## Zr3O [R-3c], P substituting for O, 1 in 8
MACE-MPA-0 (machine-learned potential) results
substitution energy: 3.94 eV

## scandium indium nitride Sc3In2N5 [C2/m], point defect Cd_In, on 1 of 6 sublattice sites
PBEsol results
remark: doubtful: it includes the strain energy of another functional's geometry
substitution energy: 1.45 eV

## galena (PbS), point defect Cl_S, on 1 of 16 sublattice sites
PBEsol results
substitution energy: -0.20 eV

## Ga4In2P5As [P1], point defect Hf_In (next to 1 As and 3 P), on 1 of 4 sublattice sites
MACE-MPA-0+D3(BJ) (machine-learned potential) results
substitution energy: -0.17 eV

## Li-Au-Sn compound LiAuSn2 [P-3m1], point defect In_Li, on 1 of 9 sublattice sites
AM05 results
remark: doubtful: it includes the strain energy of another functional's geometry
substitution energy: 0.65 eV

## TaRu3 [Pm-3m], V substituting for Ta, 1 in 8
MACE-MPA-0 (machine-learned potential) results
substitution energy: 0.34 eV

## hafnium zirconium nitride HfZr3N4 [P-6m2], point defect B_N (next to 3 Hf and 3 Zr), on 1 of 16 sublattice sites
SevenNet-0 (machine-learned potential) results
substitution energy: 2.38 eV

## indium gallium selenide InGaSe3 [R32], point defect Al_Ga, on 1 of 6 sublattice sites
r2SCAN results
substitution energy: -1.07 eV

## rock-salt ZrN [Fm-3m], point defect Nb_Zr, on 1 of 16 sublattice sites
PBEsol results
substitution energy: 1.53 eV

## indium selenide InSe [Pnnm], point defect Cd_In, on 1 of 16 sublattice sites
PBE results
remark: doubtful: it includes the strain energy of another functional's geometry
substitution energy: 0.80 eV

## willemite-II Si3N4, point defect C_N, on 1 of 16 sublattice sites
RPBE results
remark: doubtful: it includes the strain energy of another functional's geometry
substitution energy: 2.86 eV

## HfTiN2 [P4/mmm], O substituting for N (next to 2 Hf and 4 Ti), 1 in 16
PBEsol results
substitution energy: -1.67 eV

## Zn2Al5 [C2/m], In substituting for Zn, under +1.5% of biaxial strain in the (001) plane ({311} on the underlying cubic axes), 1 in 10
PBE results
remark: doubtful
substitution energy: 0.44 eV

## Sb4SeS5 [P2_1/m], point defect P_Se, on 1 of 4 sublattice sites
PBE+D3 results
remark: doubtful: it includes the strain energy of another functional's geometry
substitution energy: 1.54 eV

## D022 Al3Ta [I4/mmm], point defect Ti_Ta, on 1 of 9 sublattice sites
PET-OMat-S (machine-learned potential) results
substitution energy: -0.34 eV

## lanthanum gadolinium oxide LaGd3O6 [Pm], point defect N_O (site 1 of 6), on 1 of 18 sublattice sites
MACE-MPA-0 (machine-learned potential) results
substitution energy: 4.68 eV